Within DFT (r2SCAN), orthorhombic Cr3SiB4 [Pmmm] is found to have a Cr 3d PDOS at E_F (states/eV/Cr atom) of 0.71, a Si 3p PDOS at E_F (states/eV/Si atom) of 0.054 and a B 2p PDOS at E_F (states/eV/B atom) of 0.062.

Within DFT (r2SCAN), SrLaAuSi3 [Fmmm] is found to have an average Bader charge of Sr of 1.39 e, an average Bader charge of La of 1.48 e, an average Bader charge of Au of -1.36 e and an average Bader charge of Si of -0.50 e.

tetragonal FrAuBr3 [I4/mmm] was studied in r2SCAN+rVV10, where its energy above the convex hull equals 0.0 meV/atom, its mass density equals 6.47 g/cm³ and its spin-orbit-corrected formation energy per atom equals -1.004 eV/atom.

Within r2SCAN+U, CrSn(PO4)2 [P21/m] is found to have a paramagnetic Curie temperature θ_p of -7.4 K.